With DFT (PBE), we obtain for the (010) surface of PdTeSe in C2/m (4.0 Å thick) a work function Φ of 4.39 eV.
Calculations on the (001) surface of Ta2WSi6 in C222 (6.6 Å thick) with DFT (PBE) yield a work function Φ of 4.10 eV.
Calculations on the (001) surface of CoPd in Fd-3m (7.5 Å film) with PW91 yield a work function Φ of 4.57 eV.
Calculations on the (010) surface of Co2PAs in Pmn2_1 (15.6 Å thick) with DFT (PBEsol) yield a work function Φ of 4.84 eV.